crystal & symmetry & system & theory & result & experimental value \\
\hline
CsNdO2 & R-3m & - & SevenNet-l3i5 (machine-learned potential) & elastic stiffness c44 20.37 GPa; VRH Poisson's ratio 0.286; polycrystalline longitudinal elastic wave velocity v$_{l}$ 4.366 km/s; polycrystalline transverse sound velocity 2.389 km/s; elastic Debye temperature θ$_{D}$ 288.8 K & - \\
Rh$_{3}$Co & P6$_{3}$/mmc, hexagonal & - & PET-OMat-S (machine-learned potential) & elastic stiffness c44 76.50 GPa; VRH Poisson's ratio 0.307; polycrystalline longitudinal elastic wave velocity v$_{l}$ 5.495 km/s; polycrystalline transverse sound velocity 2.899 km/s; elastic Debye temperature θ$_{D}$ 405.8 K & - \\
BAl$_{4}$P$_{4}$As & I$\bar{4}$, tetragonal & - & MACE-MPA-0 (machine-learned potential) & elastic stiffness c44 56.40 GPa; VRH Poisson's ratio 0.300; calculated Vickers hardness (empirical relation) 6.613 GPa; polycrystalline longitudinal elastic wave velocity v$_{l}$ 7.474 km/s; polycrystalline transverse sound velocity 3.996 km/s; elastic Debye temperature θ$_{D}$ 496.0 K & - \\
HfSn2O6 & P-31m & - & MACE-MPA-0 (machine-learned potential) & elastic stiffness c44 131.1 GPa; VRH Poisson's ratio 0.276; polycrystalline longitudinal elastic wave velocity v$_{l}$ 6.389 km/s; polycrystalline transverse sound velocity 3.554 km/s; elastic Debye temperature θ$_{D}$ 508.8 K & - \\
Ag$_{3}$TlTiS$_{4}$ & P$\bar{4}$3m, cubic & - & r2SCAN & elastic stiffness c44 1.40 GPa; VRH Poisson's ratio 0.441; polycrystalline longitudinal elastic wave velocity v$_{l}$ 2.972 km/s; polycrystalline transverse sound velocity 0.968 km/s; elastic Debye temperature θ$_{D}$ 110.9 K & - \\
BaRu2BiP & I4mm & - & PET-OMAD-S (machine-learned potential) & elastic stiffness c44 42.09 GPa; VRH Poisson's ratio 0.245; polycrystalline longitudinal elastic wave velocity v$_{l}$ 3.728 km/s; polycrystalline transverse sound velocity 2.166 km/s; elastic Debye temperature θ$_{D}$ 253.9 K & - \\
Nb$_{2}$MoIr & Fm$\bar{3}$m, cubic & - & PBEsol & elastic stiffness c44 101.9 GPa; VRH Poisson's ratio 0.329; polycrystalline longitudinal elastic wave velocity v$_{l}$ 5.641 km/s; polycrystalline transverse sound velocity 2.845 km/s; elastic Debye temperature θ$_{D}$ 377.0 K & - \\
La$_{3}$Mg$_{4}$Tb & P4/mmm, tetragonal & - & SevenNet-l3i5 (machine-learned potential) & elastic stiffness c44 20.83 GPa; VRH Poisson's ratio 0.376 & - \\
Cs$_{3}$OsO$_{4}$ & I4/mmm, tetragonal & - & PET-OMat-S (machine-learned potential) & elastic stiffness c44 2.98 GPa; VRH Poisson's ratio 0.366 & - \\
full-Heusler HfNi2Sn & Fm-3m & - & PBEsol & elastic stiffness c44 82.36 GPa; VRH Poisson's ratio 0.357; polycrystalline longitudinal elastic wave velocity v$_{l}$ 4.591 km/s; polycrystalline transverse sound velocity 2.166 km/s; elastic Debye temperature θ$_{D}$ 294.9 K & Debye temperature = 280 K (Heusler) \\
Nb$_{2}$WSi$_{3}$C$_{6}$ & P3m1, trigonal & - & PET-OMat-S (machine-learned potential) & elastic stiffness c44 46.57 GPa; VRH Poisson's ratio 0.328; polycrystalline longitudinal elastic wave velocity v$_{l}$ 7.049 km/s; polycrystalline transverse sound velocity 3.563 km/s; elastic Debye temperature θ$_{D}$ 516.4 K & - \\
Hg$_{3}$Zn$_{3}$S$_{2}$Se$_{4}$ & P3m1, trigonal & - & PET-MAD-S 1.6 (machine-learned potential) & elastic stiffness c44 16.12 GPa; VRH Poisson's ratio 0.343; polycrystalline longitudinal elastic wave velocity v$_{l}$ 3.531 km/s; polycrystalline transverse sound velocity 1.727 km/s; elastic Debye temperature θ$_{D}$ 197.6 K & - \\
BeTiIrAl & F$\bar{4}$3m, cubic & - & r2SCAN & elastic stiffness c44 139.1 GPa; VRH Poisson's ratio 0.319; polycrystalline longitudinal elastic wave velocity v$_{l}$ 5.864 km/s; polycrystalline transverse sound velocity 3.024 km/s; elastic Debye temperature θ$_{D}$ 425.6 K & - \\
Ru2CuAl2Ga & I4/mmm & - & PET-OMat-S (machine-learned potential) & elastic stiffness c44 85.12 GPa; VRH Poisson's ratio 0.275; polycrystalline longitudinal elastic wave velocity v$_{l}$ 5.834 km/s; polycrystalline transverse sound velocity 3.251 km/s; elastic Debye temperature θ$_{D}$ 451.3 K & - \\
In$_{3}$GaBP$_{5}$ & R3m, rhombohedral & - & PET-OMat-S (machine-learned potential) & elastic stiffness c44 32.24 GPa; VRH Poisson's ratio 0.305; calculated Vickers hardness (empirical relation) 4.539 GPa; polycrystalline longitudinal elastic wave velocity v$_{l}$ 4.980 km/s; polycrystalline transverse sound velocity 2.638 km/s; elastic Debye temperature θ$_{D}$ 311.9 K & - \\
MoIr$_{7}$ & P$\bar{6}$m2, hexagonal & at the lattice parameters of MoCo$_{7}$ & PET-OMat-S (machine-learned potential) & elastic stiffness c44 356.9 GPa; VRH Poisson's ratio 0.322; polycrystalline longitudinal elastic wave velocity v$_{l}$ 7.914 km/s; polycrystalline transverse sound velocity 4.059 km/s; elastic Debye temperature θ$_{D}$ 605.8 K & - \\
Nb$_{2}$NiAl$_{3}$ & P6$_{3}$/mmc, hexagonal & - & MACE-MPA-0 (machine-learned potential) & elastic stiffness c44 89.13 GPa; VRH Poisson's ratio 0.250; polycrystalline longitudinal elastic wave velocity v$_{l}$ 6.981 km/s; polycrystalline transverse sound velocity 4.030 km/s; elastic Debye temperature θ$_{D}$ 538.8 K & - \\
CdHg$_{3}$Te$_{4}$ & I$\bar{4}$2m, tetragonal & - & r2SCAN & elastic stiffness c44 19.88 GPa; VRH Poisson's ratio 0.347; polycrystalline longitudinal elastic wave velocity v$_{l}$ 2.850 km/s; polycrystalline transverse sound velocity 1.381 km/s; elastic Debye temperature θ$_{D}$ 140.6 K & - \\
NiPtCo6 & P4/nmm & - & EAM (force field) & elastic stiffness c44 96.41 GPa; VRH Poisson's ratio 0.354; polycrystalline longitudinal elastic wave velocity v$_{l}$ 4.883 km/s; polycrystalline transverse sound velocity 2.320 km/s; elastic Debye temperature θ$_{D}$ 344.5 K & - \\
Ti$_{2}$Mn$_{3}$Au & P6$_{3}$/mmc, hexagonal & - & MACE-MPA-0 (machine-learned potential) & elastic stiffness c44 51.91 GPa; VRH Poisson's ratio 0.353; polycrystalline longitudinal elastic wave velocity v$_{l}$ 4.885 km/s; polycrystalline transverse sound velocity 2.327 km/s; elastic Debye temperature θ$_{D}$ 321.9 K & - \\
IrGa$_{2}$Al$_{6}$ & P$\bar{6}$2m, hexagonal & - & PET-OMat-S (machine-learned potential) & elastic stiffness c44 21.69 GPa; VRH Poisson's ratio 0.340; polycrystalline longitudinal elastic wave velocity v$_{l}$ 4.803 km/s; polycrystalline transverse sound velocity 2.363 km/s; elastic Debye temperature θ$_{D}$ 308.3 K & - \\
Y$_{2}$Pt$_{3}$PdSn$_{2}$ & P3m1, trigonal & at the lattice parameters of Y$_{2}$Pt$_{3}$PdGa$_{2}$ & PET-OMAD-S (machine-learned potential) & elastic stiffness c44 71.52 GPa; VRH Poisson's ratio 0.351; polycrystalline longitudinal elastic wave velocity v$_{l}$ 4.667 km/s; polycrystalline transverse sound velocity 2.237 km/s; elastic Debye temperature θ$_{D}$ 284.5 K & - \\
RbInS2 & R-3m & on the lattice of RbRhS2 & PET-OMat-S (machine-learned potential) & elastic stiffness c44 50.24 GPa; VRH Poisson's ratio 0.337; polycrystalline longitudinal elastic wave velocity v$_{l}$ 5.370 km/s; polycrystalline transverse sound velocity 2.661 km/s; elastic Debye temperature θ$_{D}$ 320.0 K & - \\
Ni2PdAl & P4/mmm & - & SevenNet-0 (machine-learned potential) & elastic stiffness c44 85.67 GPa; VRH Poisson's ratio 0.338; polycrystalline longitudinal elastic wave velocity v$_{l}$ 5.306 km/s; polycrystalline transverse sound velocity 2.627 km/s; elastic Debye temperature θ$_{D}$ 378.7 K & - \\